Computed values

Calculations on Ca₅GeP₂ [#19] with r²SCAN yield a ρ of 2.65 g/cm^3, an E_hull (compound itself excluded from the hull) of 31 meV atom⁻¹ and an E_coh per atom of 3.71 eV/atom.

Calculations on Rh₂Zn₂H (rhodium zinc hydride) [#64] with r²SCAN yield an average volume per atom of 11.4 Å^3/atom.

With r²SCAN, we obtain for Zn4MoN4 [P-43m] an E_f of 0.15 eV/atom.

With r²SCAN, we obtain for AsSb₂ [#164] a ρ of 6.22 g/cm^3, an E_hull (compound itself excluded from the hull) of 15 meV atom⁻¹, an E_coh per atom of 2.64 eV/atom and a Fermi-level density of states of 0.08 per eV per atom.

Calculations on CoMnNaRbSe₃ [#2] with r²SCAN yield a theoretical E_g^dir of 1.37 eV.

With r²SCAN, we obtain for LiAg₄Fe₃F₁₄ (lithium silver iron fluoride) [#166] a ρ of 5.00 g/cm^3, an E_hull (compound itself excluded from the hull) of 19 meV atom⁻¹ and an E_coh per atom of 3.93 eV/atom.

Calculations on CaCoSiH [P4/nmm] with r²SCAN yield an average volume per atom of 14.6 Å^3/atom.

With r2SCAN+rVV10, we obtain for AsTeCl [R3m] a shear modulus G of 17 GPa and an elastic modulus of 43 GPa.

With r²SCAN, we obtain for the Nb-Fe-Cu compound Nb₂Fe₃Cu [#194] a magnetization M of 0.00 Bohr magnetons per atom.

Calculations on MgCdS2 [P2/m] with r2SCAN+rVV10 yield a ρ of 3.41 g/cm^3 and an E_coh per atom of 3.50 eV/atom.

With r²SCAN, we obtain for the Au-Zn-Ga compound Au₂ZnGa₃ [#129] a theoretical band gap of 0.00 eV.

With r2SCAN, at 300 K with vibrations, we obtain for BMn₂N [#187] a phonon-corrected volume V at 300 K from the r2SCAN meta-GGA of 8.02 Å^3/atom.

With r2SCAN+U, we obtain for Nd4Cu5O11 [C2/m] a shear modulus G of 61 GPa and an elastic modulus of 161 GPa.

Calculations on GaH₂Nb₁₀Sn₇V₁₄(100) [#47] with r²SCAN yield an E_surf of 1.96 J m⁻².

Calculations on Nb₂Rh₂B₃ (niobium rhodium boride) [#194] with r²SCAN (remark: the magnetic order is undecided) yield a largest site-resolved magnetic moment of 0.14 μB, a magnetization of 0.08 T, an absolute value of the spin polarization at E_F of 35 % and an energy gain of the FM state over the most stable alternative spin configuration of 1 meV per magnetic atom.

Calculations on Mg5Se3 [P4/nmm] with r2SCAN+rVV10 yield an E_f of -1.07 eV/atom.

With r²SCAN, we obtain for CSb₃Zr₅(0001) [#193] an E_surf of 1.30 J m⁻².

Calculations on Cs₂KOsO₆ (cesium potassium osmium oxide) [#42] with HSE06 yield a theoretical band gap of 2.73 eV.

With r2SCAN+DMFT at 600 K, paramagnetic, we obtain for Ba₃MoTcO₇ (barium molybdenum technetium oxide) [#63] (double counting: following, bands: r2scan, kelvin: 600) a DMFT-calculated electronic gap of the paramagnet of 0.0 eV, a long-time local moment from DMFT of 2.16 μB and a DMFT instantaneous local magnetic moment of 2.56 μB.

With r2SCAN+rVV10, we obtain for LuAg₃Br₆ (lutetium silver bromide) [#12] an E_f of -1.05 eV/atom.

With r2SCAN+U+rVV10, we obtain for Cu₂MnNaO₁₂Tc₄ [#71] an average volume per atom of 10.4 Å^3/atom.

Calculations on GeSbSe₄ [#44] with r2SCAN+rVV10 yield an E_f of -0.25 eV/atom.

With r²SCAN, we obtain for BC₂KO₆(20-1) [#5] an E_surf of 0.58 J m⁻².

With r²SCAN, we obtain for Fe₂Mo₂Ru₄SbTiZn₂(102) [#139] an E_surf of 2.27 J m⁻².